Q: What does DFT (r2SCAN) give for interstitial C at the asymmetric 61.9° grain boundary (1 -5 5)/(-7 -1 1) (Σ17) in fluorite CoSi2 (site ranked 1 of 107 from the most stable by a learned potential, 0.99 solute atoms per nm²) (remark: not checked against measurements; may depend on the cell's size)?
A: The segregation energy ΔE_seg from the energetically preferred site in bulk CoSi2 (negative = attractive) is -0.69 eV.